monoclinic hafnia, tungsten substituting for hafnium, charge -2, spin 1, about C1 symmetry, nucleus: O with 3 Hf at 2.14 to 2.20 Å and 1 W at 2.36 Å, 2.36 Å from the atom with the most spin by r2SCAN on HSE06 geometries (remark: this charge is never the stable one) → eQV_zz/h at the ¹⁷O nucleus -0.59 MHz, spin density integrated over the atom's Voronoi cell 0.059 electrons
α-quartz SiO2 (space group P3221), Ir on Si's site, charge 0, spin 3/2, about C1 symmetry, nucleus: O with 2 Si at 1.61 Å, 3.57 Å from the atom with the most spin by r2SCAN on HSE06 geometries → eQV_zz/h at the ¹⁷O nucleus -5.41 MHz, spin density integrated over the atom's Voronoi cell 0.006 electrons